| crystal | symmetry | theory | result |
|---|---|---|---|
| cubic MoCaSrRaO$_{6}$ | F$\bar{4}$3m | DFT-r2SCAN | number of 4d electrons per molybdenum atom in filled states 3.3; molybdenum 4d band centre (filled states only, valence band top at zero) -3.95 eV; number of 2p electrons per oxygen atom in filled states 5.1; oxygen 2p band centre (filled states only, valence band top at zero) -1.78 eV |
| BiCuOTe | P4/nmm | DFT-r2SCAN | stiffness coefficient c$_{11}$ 139 GPa; stiffness coefficient c$_{12}$ 48.3 GPa; stiffness coefficient c$_{13}$ 52.4 GPa; stiffness coefficient c$_{33}$ 101 GPa; stiffness coefficient c$_{66}$ 34.1 GPa |
| hexagonal GaCo$_{3}$Nb$_{2}$ | P6$_{3}$/mmc | DFT-r2SCAN | formation energy -0.22 eV/atom |
| rhombohedral Ga$_{2}$CuPt$_{4}$La | R$\bar{3}$m | DFT-r2SCAN | volume-normalized absorption cross section of a small nanosphere in water (400–700 nm) 19 μm²/μm³; volume-normalized absorption cross section of a small nanosphere in water (700–1350 nm) 3.9 μm²/μm³ |
| rhombohedral InV$_{8}$Hf$_{3}$ | R3m | DFT-r2SCAN | electric field gradient (EFG) V$_{zz}$ at indium nuclei -0.47 ×10²¹ V/m²; indium electric field gradient (EFG) asymmetry parameter 0.23; In NQCC (absolute value) 8.86 MHz; highest In NQR frequency 1.47 MHz |
| C26H36Cd2N2S6 | P-1 | r2SCAN+rVV10 | stiffness coefficient c$_{44}$ 11.1 GPa; stiffness coefficient c$_{55}$ 6.1 GPa; stiffness coefficient c$_{66}$ 3.7 GPa; stiffness coefficient c$_{14}$ 1.6 GPa; stiffness coefficient c$_{15}$ -2.8 GPa; stiffness coefficient c$_{16}$ -1.6 GPa |
| tetragonal Bi$_{2}$RuLa$_{4}$ | I4/mmm | r2SCAN+rVV10 | density of states at the Fermi energy including spin-orbit interaction 0.72 per eV per atom |
| KPrO2 | R-3m | DFT-r2SCAN | conduction-band effective mass parallel to the ab plane 0.71 m0; c-axis electron effective mass 0.71 m0 |
| rhombohedral AgBa$_{2}$As | R$\bar{3}$m | r2SCAN+rVV10 | modulus of rigidity 12.7 GPa; Young's modulus of elasticity 32.3 GPa; Poisson's coefficient ν 0.27; crystal density 4.87 g/cm3; B 22.9 GPa; universal anisotropy factor A$_{U}$ 1.7 |
| CrSiO2 | P2/c | r2SCAN+U | ρλ figure of merit along the worst transport axis 320 ×10⁻¹⁶ Ω m² |
| hexagonal CuSr$_{6}$Sb$_{2}$ | P$\bar{6}$2m | r2SCAN+rVV10 | formation energy -0.65 eV/atom |
| orthorhombic SnTaSb | Fddd | DFT-r2SCAN | number of 5d electrons per tantalum atom in filled states 4.2; occupied Ta 5d band center relative to the Fermi level -2.76 eV; number of 5s electrons per tin atom in filled states 1.4; occupied Sn 5s band center relative to the Fermi level -7.75 eV; number of 5p electrons per tin atom in filled states 2.6; occupied Sn 5p band center relative to the Fermi level -3.52 eV |
| YAgGa2 | Cmcm | DFT-r2SCAN | ⟨q$_{Bader}$⟩(Y) 1.63 e; ⟨q$_{Bader}$⟩(Ag) -0.77 e; ⟨q$_{Bader}$⟩(Ga) -0.43 e |
| monoclinic ordered OsAs$_{1.5}$P$_{0.5}$ | Pm | DFT-r2SCAN | mean Bader basin volume V$_{Bader}$ of Os 16.7 Å^3; mean Bader basin volume V$_{Bader}$ of As 16.7 Å^3; mean Bader basin volume V$_{Bader}$ of P 15.3 Å^3 |
| tetragonal GaNi$_{7}$As$_{2}$Te$_{2}$ | I4/mmm | DFT-r2SCAN | imaginary dielectric function ε$_{2}$ (interband only) at 3 eV 8.8; imaginary dielectric function ε$_{2}$ (interband only) at 5 eV 6.0 |
| CaRuVO6 | P-31c | DFT-r2SCAN | mean Ru spin magnetic moment including the spin polarization it induces 3 μB |
| monoclinic SnCs$_{2}$TeSe$_{2}$ | C2/m | r2SCAN+rVV10 | formation energy -1.02 eV/atom |
| KGeH | P21/m | DFT-HSE06 | computed band gap 1.07 eV |
| orthorhombic NaAmC$_{2}$O$_{6}$ | Pmc2$_{1}$ | DFT-r2SCAN | shortest C–O bond length 1.28 Å; shortest Na–O bond length 2.30 Å; shortest Am–O bond length 2.46 Å |
| tetragonal ZrCaSb | P4/nmm | r2SCAN+rVV10 | imaginary dielectric function ε$_{2}$ (interband only) at 0.5 eV 0.84; imaginary dielectric function ε$_{2}$ (interband only) at 0.75 eV 6.5; imaginary dielectric function ε$_{2}$ (interband only) at 1 eV 10; imaginary dielectric function ε$_{2}$ (interband only) at 1.25 eV 17; imaginary dielectric function ε$_{2}$ (interband only) at 1.5 eV 17; imaginary dielectric function ε$_{2}$ (interband only) at 2 eV 7.8 |
| cubic Ca$_{6}$Sr$_{2}$P | Fm$\bar{3}$m | DFT-r2SCAN | ⟨q$_{Bader}$⟩(Sr) 0.76 e; ⟨q$_{Bader}$⟩(P) -2.39 e |
| monoclinic Ag$_{2}$Y$_{2}$Se$_{3}$S | Cm | DFT-HSE06 | computed smallest valence-to-conduction band separation at the same k-point 1.82 eV; computed band gap with SOC 1.82 eV |
| tetragonal Zn$_{2}$PdZr$_{2}$ | P4/mbm | DFT-r2SCAN | N(E$_{F}$) 0.70 per eV per atom |
| orthorhombic Pd$_{5}$RhZr$_{2}$ | Pbam | DFT-r2SCAN | shortest Zr–Rh bond length 2.74 Å; shortest Zr–Pd bond length 2.79 Å; shortest Pd–Pd distance 2.80 Å |
| monoclinic ZrInAuTe$_{3}$ | P2$_{1}$/m | r2SCAN+rVV10 | bulk modulus B 35 GPa |
| triclinic NpPb$_{2}$CsCl$_{8}$ | P$\bar{1}$ | r2SCAN+U | magnetization 0.11 T |
| Ti4TaBi2 | I4/mcm | DFT-r2SCAN | shortest Ta–Ta distance 2.64 Å; shortest Ti–Ta bond length 2.74 Å; shortest Ti–Bi bond length 2.93 Å |
| hexagonal ZnAuHf | P$\bar{6}$2m | DFT-r2SCAN | Drude plasma energy ħΩ_p 2.93 eV; Fermi velocity v$_{F}$ (rms) 5.01 ×10⁵ m/s; ρλ 29.0 ×10⁻¹⁶ Ω m²; minimum unscreened plasma frequency 0.56 eV; maximum plasma frequency 5.01 eV; product of resistivity and electron mean free path along the most favourable axis 9.91 ×10⁻¹⁶ Ω m² |
| monoclinic Ta$_{3}$HfLaO$_{11}$ | C2 | DFT-r2SCAN | ⟨q$_{Bader}$⟩(La) 2.25 e; ⟨q$_{Bader}$⟩(Hf) 2.75 e; ⟨q$_{Bader}$⟩(Ta) 3.06 e; ⟨q$_{Bader}$⟩(O) -1.29 e |
| Cs2Cu2USe4 | C2/m | r2SCAN+rVV10 | E_above_hull 0.0 meV per atom; E$_{coh}$ 4.15 eV/atom; crystal density 6.36 g/cm3 |
| monoclinic Ga$_{2}$ZnLa$_{2}$ | C2/m | DFT-r2SCAN | number of 5d electrons per lanthanum atom in filled states 2.2; occupied La 5d band center relative to the Fermi level -1.74 eV; number of 4f electrons per lanthanum atom in filled states 0.1; occupied La 4f band center relative to the Fermi level -1.05 eV; number of 3d electrons per zinc atom in filled states 9.9; occupied Zn 3d band center relative to the Fermi level -7.20 eV |
| monoclinic Ga$_{8}$Ni$_{3}$Y$_{3}$ | Cm | DFT-r2SCAN | number of 4d electrons per yttrium atom in filled states 2.2; occupied Y 4d band center relative to the Fermi level -2.52 eV; number of 3d electrons per nickel atom in filled states 8.9; occupied Ni 3d band center relative to the Fermi level -1.99 eV; number of 4s electrons per gallium atom in filled states 1.1; occupied Ga 4s band center relative to the Fermi level -6.53 eV |